Simulation summary

crystal; symmetry; functional; bulk elastic modulus [GPa]; measured
cubic perovskite CaNbO3; Pm-3m; r²SCAN; 194; -
Ni7Pd3; C2/m, monoclinic; r²SCAN; 198; -
Al3FeSc4; P4/mmm, tetragonal; r²SCAN; 78; -
inverse Heusler Fe2NiSi; -; r²SCAN; 211; -
Hg3SSe2; Cc, monoclinic; r2SCAN+rVV10; 56; -
TeSe2; C2; r2SCAN+rVV10; 22; -
Mg2O9V4; C2/c, monoclinic; r2SCAN+U; 183; -
Ge7SiTe8; Fm-3m, cubic; r2SCAN+rVV10; 56; -
Ir; -; r²SCAN; 379; bulk modulus 355 GPa (fcc)
CGaSc3; Pm-3m, cubic; r²SCAN; 108; -
CuGa3As2Te2; P-4m2; r2SCAN+rVV10; 66; -
Cu2OsSc3; P-3m1, trigonal; r²SCAN; 118; -